Calculated properties

* amorphous SiO2 with 4.1 OH per nm², band of the antisymmetric Hf-Cl stretch of Cl bonded to Hf (mixed with the torsion of OH bonded to Si; one mode per cell) at the reacting site after the step O-H* + HfCl4 → O-HfCl3* + HCl, 1.5 nm² cell: GGA-PBEsol (remark: not checked against measurements; one small patch, and a learned potential made the glass; the product may have lower forms; less sure, as it couples to atoms that were held; rough, from few k-points) IR intensity per cell summed over both in-plane directions 15 km/mol
* amorphous InGaZnO4 of low density (5.53 g/cm³), O atom (bonded to 1 In, 1 Ga and 1 Zn; 2.90 Å from the defect) at an O vacancy holding one H (charge +1; as H on metal; the missing O was bonded to 2 In, 1 Ga and 1 Zn; nearest metals Ga at 1.7 Å, Zn at 2.0 Å, In at 2.6 Å, In at 2.9 Å and Ga at 3.2 Å): r²SCAN (remark: such values missed their lab check; a learned potential made the glass) ¹⁷O quadrupolar coupling constant C_Q 5.68 MHz, EFG tensor asymmetry 0.35